First-principles data

At the DFT-PBEsol level, an ordered alloy with cadmium at a site fraction x = 1/8 on the indium sublattice of InP [F-43m] (neutral In7CdP8 supercell, space group F-43m, (111)[11-2] shear, all other stress components relaxed) shows a shear component of the Cauchy stress at an imposed shear strain of 42% of 3.54 GPa. At the LAK on r2SCAN geometries level, an O atom (bonded to 1 In and 2 Zn; 3.22 Å from the defect) at interstitial H (charge -1; as H on metal; nearest metals Ga at 1.7 Å, Zn at 1.7 Å, Ga at 2.4 Å, In at 2.9 Å and In at 2.9 Å) in amorphous indium gallium zinc oxide with an atomic ratio of In:Ga:Zn = 3:2:1 (remark: such values missed their lab check; a learned potential made the glass; usually not the lowest form at this charge) shows a ¹⁷O NMR quadrupolar coupling parameter C_Q of 5.36 MHz. At the G0W0@ωB97X-D3(BJ)//ωB97X-D3(BJ) level, gaseous Hf(NMe2)(OMe) (name: (dimethylamido)(methoxo)hafnium) (remark: not checked against measurements) shows a negative of the energy of occupied level 13 relative to vacuum, counted from the highest, degenerate levels grouped of 22.0 eV, a negative of the energy of occupied level 14 relative to vacuum, counted from the highest, degenerate levels grouped of 23.0 eV, a negative of the energy of occupied level 15 relative to vacuum, counted from the highest, degenerate levels grouped of 27.3 eV and a negative of the energy of occupied level 16 relative to vacuum, counted from the highest, degenerate levels grouped of 30.1 eV. According to PBEsol ΔSCF on HSE06 geometries, a Ga atom (bonded to 3 N at 1.95 to 2.00 Å; 1.9 Å from the defect's centre; 0.9 Å into the GaN from the interface at the Ga face (0001) of GaN) at an N vacancy (charge 0; spin moment 1 μB; 1.6 Å into the GaN from the interface at the Ga face (0001) of GaN) in a stack of pseudomorphic Al0.25Ga0.75N layer on a GaN(0001) substrate (remark: atoms' shifts narrowly missed their lab check; one small model of the interface; the alloy is an ordered stand-in; the mean of any spin-split line) has a defect-induced shift in the Ga 2p binding energy of the same atom of -0.22 eV. According to LAK on r2SCAN geometries, a Zn atom (bonded to 4 O; to 5 O without the defect; 2.75 Å from the defect) at interstitial H (charge +1; as a hydroxyl; nearest metals Ga at 2.5 Å, Ga at 2.6 Å, Ga at 2.6 Å, Zn at 2.7 Å and In at 2.8 Å) in amorphous In-Ga-Zn oxide (In:Ga:Zn = 2:3:1) (remark: such values missed their lab check; a learned potential made the glass) has a C_Q(⁶⁷Zn) of 21.4 MHz. At the r2SCAN+rVV10 level, O3 adsorbed on fluorinated bixbyite In2O3(111), with 10.1 F per nm² (coverage 0.56 per nm², intact) (remark: one of several forms of this termination) shows a shortest O_ads–In_surf bond distance of 2.39 angstrom and a largest change in O-O bond length on adsorption of 0.043 angstrom. At the rev-vdW-DF2 level, the band of the Ge-Cl stretch of Cl bonded to Ge (9 modes per cell) on fully Cl-covered Ge(111) surface (one terminal Cl per first-layer Ge) (A_cell = 1.2 nm²) (remark: not checked against measurements) shows an infrared intensity I_⊥ (per cell, field perpendicular to the surface plane) of 45 km/mol. At the DFT-HSE06 level, In-for-P substitution near the interface of Al2O3 with In-terminated InP(001) (1.1 Å into the InP from interface 2, the lower cation-terminated (001) face of InP against Al2O3, at a site bonded to 4 In) (remark: one site in one model) shows a net spin magnetic moment in charge state +1 of 1 Bohr magnetons, a d_min of the In atom (bond to O, q = +1) of 2.169 angstrom, an intrinsic atomic orbital (IAO) partial charge of In in charge state +1 of 0.49 e and a largest Hirshfeld atomic magnetic moment, on In, in charge state +1 of 0.38 Bohr magnetons. According to r2SCAN+rVV10, the band of the symmetric N-C stretch of CH3 bonded to N (mixed with the torsion of OH bonded to Si; the lower in wavenumber of 2 such; one mode per cell) at the reacting site after the step O-SiMe3* + SiH(NMe2)3 → O-SiH(NMe2)2* + SiMe3(NMe2) (earlier: SiMe3(NMe2) binds at O-H and loses NMe2 as HNMe2) on α-cristobalite SiO2(101) surface with 4.9 single silanol groups per nm² (A_cell = 1.6 nm²) (remark: such values missed their lab check in r2SCAN+rVV10; the product may have lower forms) has a harmonic vibrational frequency of 950 cm^-1. According to DFT-r2SCAN, vacancy-assisted vanadium migration in Ti5Si3 [P63/mcm] (on the Ti sublattice, in a pair with one Ti vacancy) (remark: this method missed its lab check) has a diffusion activation energy at constant vacancy concentration of 3.15 eV. According to RPBE on r2SCAN geometries, Rh at the Al position in NbAl3 [I4/mmm] (lowest-energy inequivalent site, rich limits bounded by the elemental phases or spontaneous vacancy formation, competing compounds not considered) (remark: not checked against measurements) has a Rh impurity formation energy in the Nb-rich limit, referenced to bulk Rh of -0.62 eV and a Rh impurity formation energy in the Al-rich limit, referenced to bulk Rh of -0.06 eV. According to RPBE//r2SCAN+rVV10, the removal of one surface atom as RhCl3(g) on initially bare Rh(100), after adsorbing 7.0 Cl per nm² (1.15 nm² cell) (remark: not checked against measurements; an upper bound; r2SCAN+rVV10's magnetism here may be an artefact) has a ΔE_rem (minimum over sites found, any ligands supplied by the surface) of 3.84 eV. According to r2SCAN with semicore states, an O atom (bonded to 2 Ga and 1 Zn at 1.88 to 2.01 Å) in amorphous indium gallium zinc oxide with an atomic ratio of In:Ga:Zn = 1:2:1 (defect-free, melt-quenched sample 8) (remark: such values missed their lab check; a learned potential made the glass) has a ¹⁷O NMR quadrupolar coupling parameter C_Q of 4.91 MHz. According to ωB97X-D3(BJ), the gas-phase ligand-exchange reaction ScBr3 + SiH(CH3)3 → ScHBr2 + SiBr(CH3)3 has an entropy of reaction at 298 K and 1 bar of 13.9 J/(mol K) and a ΔZPE_rxn of -7.0 kJ mol⁻¹. At the collision-limit rate theory on PBE0-D3(BJ)//ωB97X-D3(BJ) level, the gas-phase ligand exchange In(CH3)3 + Al(N(CH3)2)3 → In(N(CH3)2)(CH3)2 + Al(N(CH3)2)2(CH3) (remark: not checked against measurements; no saddle was found, and the real rate may be far lower; the pair may be trapped as a complex) shows a log10 of an upper bound on the high-pressure-limit rate coefficient in cm³ molecule⁻¹ s⁻¹ at 100 °C of -14.0, a log10 of an upper bound on the high-pressure-limit rate coefficient in cm³ molecule⁻¹ s⁻¹ at 200 °C of -12.9, a log10 of an upper bound on the high-pressure-limit rate coefficient in cm³ molecule⁻¹ s⁻¹ at 300 °C of -12.2 and a log10 of an upper bound on the high-pressure-limit rate coefficient in cm³ molecule⁻¹ s⁻¹ at 400 °C of -11.7. At the DFT-r2SCAN level, an O atom (bonded to 2 In and 2 Zn; 2.48 Å from the defect) at interstitial H (charge -1; as H on metal; nearest metals In at 1.8 Å, Zn at 1.9 Å, In at 2.8 Å, Zn at 2.9 Å and In at 2.9 Å) in amorphous indium zinc oxide with an atomic In:Zn ratio of 5:1 (remark: not checked against measurements; a learned potential made the glass; usually not the lowest form at this charge; without the cell's charged background, about 0.2 eV higher per unit of positive charge; with the core hole its sign may differ) shows an initial-state oxygen 1s core-electron binding energy minus its mean value in the film without defects of 0.43 eV and an initial-state chemical shift of the O 1s XPS binding energy from the same atom's defect-free value of -0.04 eV.